formula; symmetry; method; remark; result
monoclinic Na4MgGe2Se6; C2, #5; DFT-r2SCAN; signs depend on the cell's orientation; "piezoelectric stress coefficient e34 -0.03 C m⁻²; piezoelectric stress coefficient e36 0.02 C m⁻²"
monoclinic MgZn3S4; Pm, #6; DFT-HSE06; -; "high-frequency dielectric constant 4.74; refractive index 2.18; optical birefringence 0.018; below-bandgap Fresnel reflectance 0.137; α_el 21.6 Å³ per formula unit"
ScVO4; P2/c; DFT-HSE06; -; "high-frequency dielectric constant 5.42; refractive index 2.33; optical birefringence 0.175; below-bandgap Fresnel reflectance 0.159; α_el 8.71 Å³ per formula unit"
orthorhombic LiGdO2; Pnma, #62; r2SCAN and HSE06; -; static dielectric constant 15.9